Compound & Symmetry & System & Method & Average distance from Mo to its 12 nearest neighbors [Å] & Average distance from Ta to its 12 nearest neighbors [Å] \\
\hline
Co$_2$Ir$_4$MoTa & Pm, #6 & 1:1 superlattice & r²SCAN & 2.694 & 2.706 \\